DFT results

PET-OMAD-S (machine-learned potential) gives Hf$_{2}$Mg$_{3}$Pd$_{6}$Zr (Immm, No. 71) a K$_{0}$ of 130 GPa. DFT-PBEsol gives Ag2RhCu (P4mm) a K$_{0}$ of 158 GPa.